a-In-Zn-O (cation ratio In:Zn = 5:1), Zn atom (neighbours O at 1.90, 1.97, 2.10 and 2.16 Å; nearest metal Zn at 2.74 Å; 2.33 Å from the defect) at an O vacancy (charge +2; the missing O was bonded to 2 In and 1 Zn; nearest metals Zn at 2.3 Å, In at 2.5 Å, In at 2.9 Å, Zn at 3.2 Å and In at 3.2 Å) | LAK on r2SCAN geometries (remark: such values missed their lab check; a learned potential made the glass) | electric quadrupole interaction constant C_Q(⁶⁷Zn): 41.3 MHz | asymmetry parameter η of the electric field gradient tensor: 0.72
amorphous Ga-Zn oxide (Ga:Zn = 2:1), Zn atom (bonded to 4 O; 2.21 Å from the defect) at interstitial H (charge -1; as a hydroxyl; nearest metals Zn at 2.2 Å, Zn at 2.5 Å, Ga at 2.5 Å, Ga at 2.7 Å and Ga at 2.7 Å) | DFT (r2SCAN) (remark: such values missed their lab check; a learned potential made the glass; the structure isn't a minimum in HSE06; metals trap two of the electrons; includes a lasting rearrangement of the glass) | electric quadrupole interaction constant C_Q(⁶⁷Zn): 25.5 MHz | asymmetry parameter η of the electric field gradient tensor: 0.35